Computed values

A sheet of Sb₆S₂Se₂Te₅ (space group C2/m, no. 12) (2-layer slab) was studied in r2SCAN+D3(BJ), where its electron affinity equals 4.41 eV. Within r2SCAN+rVV10, the (010) surface of Ni2AlP (space group P21/c) (10.9 Å film) (remark: doubtful: it includes the strain energy of another functional's geometry) is found to have a surface energy of 1.81 J/m². Ga substituting for Si (6-fold site) in ZrNi6Si4 (space group P-6m2) (1 in 12) was studied in LDA, where its density of states within about 0.4 eV of the Fermi level equals 0.514 states/eV per atom. Au₇Ag₅ (space group C2/m, no. 12) was studied in BEEF-vdW (remark: doubtful: it includes the strain energy of another functional's geometry), where its energy of formation equals -0.03 eV per atom. Within PBEsol, RuCo₇Ni₄ (space group P3m1, no. 156) is found to have a largest spin moment on one atom of 1.695 μB. RuSeTe(001) (space group P2₁3, no. 198) (12.3 Å thick) was studied in r2SCAN, where its calculated band gap equals 0.76 eV. Within r2SCAN+D3(BJ), Li₄BaBi₂(112̄0) (space group R3̄m, no. 166) (12.1 Å thick) is found to have a surface energy of 0.75 J/m². Within v2-sregTM, Sn substituting for In in Ag3In (space group P63/mmc) (1 in 6) is found to have a density of states within about 0.4 eV of the Fermi level of 0.314 states/eV per atom. Within r2SCAN, La₃Al₂ (space group P4/mbm, no. 127) is found to have a lattice constant a of 8.146 Å and a lattice constant c of 4.753 Å. Within PBEsol, neutral Sn on the Si site (Sn_Si) (site 1 of 2) in Sn₃Si₂ (space group Imma, no. 74) (Sn-rich case, periodic cell with 30 atoms) is found to have a defect formation energy of 0.10 eV. Within r2SCAN, a neutral vacant Cs site (Va_Cs) in Cs₂PtCl₄ (space group P4/mmm, no. 123) (28-atom supercell) is found to have a net spin moment of the cell of 1 μB and a largest spin moment on one atom of 0.144 μB. Within r2SCAN, a Pb-for-Ti substitution (Pb_Ti) (site 1 of 3) in HfTi₃Cr₃N₇ (space group R3m, no. 160) (with 16.7% lead) is found to have a density of states within about 0.4 eV of the Fermi level of 0.256 states/eV per atom, a spin polarisation near the Fermi level of -27.99 %, a net spin moment of the cell of 12.79 μB and a largest spin moment on one atom of 2.753 μB. A neutral vacant Ni site (Va_Ni) in Hf₂NiSi₂ (space group P4/mbm, no. 127) (pure-element reservoirs, 30-atom supercell) was studied in HSE06 (remark: doubtful: it includes the strain energy of another functional's geometry), where its defect formation energy equals 3.00 eV. Within PBEsol, Ti₁₃Ni₂ (space group P1̄, no. 2) is found to have a volume of 15.7 Å³ per atom. Within optB88-vdW, an In-for-Sn substitution (In_Sn) (site 2 of 4) in Au₅GaSn₄ (space group P1, no. 1) (1 out of 12) is found to have a density of states within about 0.4 eV of the Fermi level of 0.394 states/eV per atom. U₂PN₂ (space group I4/mmm, no. 139) was studied in SevenNet-l3i5 (machine-learned potential), where its volume equals 16.4 Å³ per atom.